DFT results

Ge(111) surface with every top-layer Ge atom singly H-terminated, reaction Ge-H* + TiCl4 → Ge-TiCl3* + HCl (ligand exchange on a hydrogen-ended surface), surface supercell of 1.25 nm² by r2SCAN+rVV10 -> bond distance of the new Ti-Ge bond in the product state 2.57 angstrom